Compound & Space group & Method & Mean spacing of the layers [Å] \\
\hline
MgSb2F8 & C2/m & HSE06+D3 & 4.917 \\
WReS4 & No. 8 & r²SCAN+D3(BJ) & 6.149 \\
TiSnS3Se & No. 8 & r²SCAN+D3(BJ) & 5.926 \\
InGeS3 & C2/m & r²SCAN+D3(BJ) & 10.11 \\